DFT-r2SCAN run on Ba2AlTaO6 [R-3m] finished: in-plane electron effective mass m*ab = 1.2 mₑ, me* along c = 0.82 mₑ
r²SCAN+rVV10 run on KInSb [C2/m] finished: effective mass of electrons along the crystallographic b axis = 0.12 mₑ, electron effective mass in a direction tilted 20 degrees from the a axis = 0.17 mₑ, electron effective mass at 20° from the normal to the ab plane = 0.34 mₑ
DFT-r2SCAN run on Na2MgB4N4H20 [I41/a] finished: in-plane electron effective mass m*ab = 1.6 mₑ, me* along c = 0.87 mₑ
r²SCAN+rVV10 run on PaPuCl5 [P21/m] finished: effective mass of electrons along the crystallographic b axis = 12 mₑ, effective mass mn* for electrons 3° away from [101] = 28 mₑ